Calculated properties

Calculations on a Zn atom (bonded to 4 O at 1.91 to 2.18 Å) in a-InGaZnO4 (defect-free quenched configuration #5) with HSE06 on r²SCAN geometries (remark: such values missed their lab check; a learned potential made the glass) yield a ⁶⁷Zn quadrupole coupling constant (C_Q) of 42.9 MHz.